Fe3Al8 (C2/c), (110) facet, outermost layer Al, subsurface FeAl / r²SCAN / tensile surface stress averaged over directions: 0.9 N/m
Y3Zn4Si4 (Immm), (010) facet, outermost layer Y3Zn4Si4, subsurface Y3Zn4Si4 / r²SCAN / tensile surface stress averaged over directions: 1.7 N/m
NiAs-type vanadium monophosphide (P6_3/mmc), (0001) facet, outermost layer half a layer of P, subsurface V / r²SCAN / tensile surface stress averaged over directions: 1.0 N/m
La2ZnIrO6 (P21/c), (11-3) surface, ending in O over 3 O / r²SCAN / tensile surface stress averaged over directions: 1.2 N/m
Y6RhTe2 (Pnma), (100) facet, outermost layer YTe, subsurface Y / r2SCAN+rVV10 / tensile surface stress averaged over directions: 0.1 N/m
LaNiGe2 (Cmcm), (010) facet, outermost layer Ge, subsurface La / r²SCAN / tensile surface stress averaged over directions: 0.2 N/m
Hf2Ag (I4/mmm), (103) facet, outermost layer Hf2Ag, subsurface Hf2Ag / r²SCAN / tensile surface stress averaged over directions: 2.0 N/m
ScCoSi (Pnma), (001) facet, outermost layer Sc, subsurface Si / r²SCAN / tensile surface stress averaged over directions: 0.9 N/m
ScNi2Al (Fm-3m), (110) facet, outermost layer ScNi2Al, subsurface ScNi2Al / r²SCAN / tensile surface stress averaged over directions: 2.4 N/m
rhombohedral SbI3 (R-3), (10-11) surface, ending in I over I and Sb / r2SCAN+rVV10 / tensile surface stress averaged over directions: 0.0 N/m
AuGa (Pnma), (011) surface, ending in Ga over Au / r²SCAN / tensile surface stress averaged over directions: 0.3 N/m
K2TeOF4 (Cmcm), (021) facet, outermost layer K, subsurface KOF2 / r²SCAN / tensile surface stress averaged over directions: 0.4 N/m
Tb5Si3B (P63/mcm), (10-10) surface, ending in Si over Tb / r²SCAN / tensile surface stress averaged over directions: 1.0 N/m
KCdGeAs2 (P-1), (110) facet, outermost layer Cd, subsurface As / r2SCAN+rVV10 / tensile surface stress averaged over directions: 0.3 N/m
Ti6In2N (I4/mmm), (101) surface, ending in Ti over Ti2In / r²SCAN / tensile surface stress averaged over directions: 1.1 N/m
LaNi (Cmcm), (110) surface, ending in La over Ni / r²SCAN / tensile surface stress averaged over directions: 1.3 N/m